1. La₃YSc₂O₉ (lanthanum yttrium scandium oxide) (P3m1): r2SCAN formation energy -3.68 eV/atom